Simulation summary

* wurtzite ZnS with 16.7% Cd on the cation sublattice, stress-free, one quasi-random Zn40Cd8S48 cell, single domain: r2SCAN+rVV10 (remark: not checked against measurements) piezoelectric constant e33 0.28 C/m², piezoelectric constant e31 -0.20 C/m², piezoelectric constant e15 -0.15 C/m², piezoelectric constant e31,f of a clamped film -0.29 C/m²
* GaN (wurtzite), Li content 8.33% and Ti content 16.7% of cation sites, stress-free, one quasi-random Ga36Ti8Li4N48 cell, single domain: DFT-LDA (remark: not checked against measurements) piezoelectric constant e33 1.15 C/m², piezoelectric constant e31 -0.38 C/m², piezoelectric constant e15 -0.23 C/m², piezoelectric constant e31,f of a clamped film -0.80 C/m²
* polar orthorhombic (Pca21) Hf0.5Zr0.5O2 with Sc on 6.25% of the cation sites and P on 6.25% of the cation sites, stress-free, one quasi-random Hf14Zr14Sc2P2O64 cell, single domain, axis 1 the long one and 3 along the polarization as counted from fluorite: DFT-LDA (remark: not checked against measurements; linear only in small strains; functionals disagree widely) piezoelectric constant e33 -0.70 C/m²
* polar orthorhombic (Pca21) HfO2 with Tm on 6.25% of the cation sites and compensating vacancies on 1.56% of the O sites, stress-free, one quasi-random Hf30Tm2O63 cell, single domain, axis 1 the long one and 3 along the polarization as counted from fluorite: r2SCAN+rVV10 (remark: not checked against measurements) piezoelectric constant e33 -1.31 C/m², piezoelectric constant e31 -1.32 C/m², piezoelectric constant e32 -1.37 C/m², piezoelectric constant e15 -0.18 C/m², piezoelectric constant e24 0.61 C/m²
* Pca2₁ ZrO₂ with Sr on 6.25% and Nb on 12.5% of the cation sites, stress-free, one quasi-random Zr26Nb4Sr2O64 cell, single domain, axis 1 the long one and 3 along the polarization as counted from fluorite: DFT-LDA (remark: not checked against measurements) piezoelectric constant e33 -1.43 C/m², piezoelectric constant e31 -1.41 C/m², piezoelectric constant e32 -2.05 C/m², piezoelectric constant e15 -0.04 C/m², piezoelectric constant e24 1.08 C/m²